First-principles data

- hexagonal GaN, Sc_Ga–Mn_Ga center, charge state +1, total spin 3/2, point group approx. Cs: hybrid DFT (HSE06) spin population summed over all Ga atoms 0.10 electrons, spin population summed over all Mn atoms 3.07 electrons, spin population summed over all N atoms -0.17 electrons, spin population summed over all Sc atoms 0.01 electrons